Calculated properties

SrPbHf2O6 in Imm2, +1.5% biaxial strain in the (100) plane / MACE-MPA-0 (machine-learned potential) / strain energy: 6.040 meV per atom / avg. in-plane stress (+ = tension): 4.451 GPa
monoclinic Ni4La2Sb2CN in C2/m, +1.5% uniaxial strain along [010], other dimensions held / PET-OMAD-S (machine-learned potential) / strain energy: 2.251 meV per atom / uniaxial stress σ (positive in tension): 2.944 GPa
trigonal SnGeSSe3 in P3m1, +2.4% biaxial strain in the (0001) plane, other dimensions held / SevenNet-0+D3(BJ) (machine-learned potential) / strain energy: 10.26 meV per atom / avg. in-plane stress (+ = tension): 2.706 GPa
triclinic In2AuCuPd6 in P-1, +0.8% biaxial strain in the (001) plane / PET-OMat-S (machine-learned potential) / strain energy: 1.437 meV per atom / avg. in-plane stress (+ = tension): 1.742 GPa
orthorhombic TiSe5 in Cmcm, +2.4% biaxial strain in the (010) plane, other dimensions held / rev-vdW-DF2 / strain energy: 10.63 meV per atom / avg. in-plane stress (+ = tension): 2.878 GPa
monoclinic TiZrK2O6 in Cm, +1.6% uniaxial strain along [100] / r²SCAN+rVV10 / strain energy: 1.099 meV per atom / uniaxial stress σ (positive in tension): 1.657 GPa
rhombohedral Ga3InSb3As in R3m, -2% uniaxial strain along [11-20] / r²SCAN / strain energy: 3.332 meV per atom / uniaxial stress σ (positive in tension): -1.835 GPa
alpha-magnesium metal, +3% biaxial strain in the (0001) plane, other dimensions held / PET-OMat-S (machine-learned potential) / strain energy: 9.048 meV per atom / avg. in-plane stress (+ = tension): 1.986 GPa
Ga2Al6N6AsP in Cm, +3% uniaxial strain along [100], other dimensions held / r²SCAN / strain energy: 10.62 meV per atom / uniaxial stress σ (positive in tension): 8.789 GPa
rutile magnesium fluoride in P4_2/mnm, -2% biaxial strain in the (001) plane / CHGNet 0.3.0 (machine-learned potential) / strain energy: 4.552 meV per atom / avg. in-plane stress (+ = tension): -3.375 GPa
tetragonal GaTi3 in I4/mmm, +2% biaxial strain in the (001) plane / PET-OMat-S (machine-learned potential) / strain energy: 6.504 meV per atom / avg. in-plane stress (+ = tension): 3.148 GPa
orthorhombic Cr2C (dichromium carbide) in Fddd, -3% biaxial strain in the (001) plane / r²SCAN (remark: doubtful) / strain energy: 34.73 meV per atom